Computed values

formula  symmetry  case  theory  remark  result
TaVGa  Imma  -  optB88-vdW  doubtful: it includes the strain energy of another functional's geometry  E_form -0.18 eV/atom
hexagonal Sc2Te  P63/mmc, hexagonal  -  PET-MAD-S 1.6 (machine-learned potential)  -  mean atomic volume 26.4 A^3/atom
orthorhombic In2Ga3BP6  Pmm2, orthorhombic  -  GGA-PBEsol  -  mean atomic volume 20.1 A^3/atom
orthorhombic CuAgWS4  I222, orthorhombic  -  DFT-LDA  -  directionally averaged hole effective mass (harmonic mean) 0.988 m_0; ΔH_mix relative to Cu2WS4 (I-42m) and Ag2WS4 (I-42m) -5.265 meV/atom; isotropic shear modulus μ (Hill approximation) 22.64 GPa; modulus of elasticity (Hill average) 56.77 GPa; highest zone-center phonon frequency of the computed cell 457.2 cm-1; isotropic Poisson ratio (VRH) 0.254
tetragonal ScAu2Si2  I4/mmm, tetragonal  -  optPBE-vdW  -  E_form -0.32 eV/atom
rhombohedral InGa6As7  R3m, rhombohedral  -  r2SCAN meta-GGA  -  mean atomic volume 23.5 A^3/atom
Al4GeO8  C2/m  +2% uniaxial strain along [100], other dimensions held  rigid-ion Morse (force field)  -  strain-induced change in total energy 2.706 meV/atom; uniaxial tensile stress (negative in compression) 4.432 GPa
monoclinic ordered PbCdS1.5Te0.5  Cm, monoclinic  [010] axis strained by +1.6%, remaining dimensions unchanged  PET-MAD-S 1.6 (machine-learned potential)  -  strain-induced change in total energy 1.952 meV/atom; uniaxial tensile stress (negative in compression) 1.503 GPa